Simulation summary

r2SCAN+rVV10 predicts that La6Ge2PS3 in No. 12 has an EFG tensor eigenvalue V_zz for P of 0.77 ×10²¹ V/m² and a (V_xx − V_yy)/V_zz at the P site of 0.60.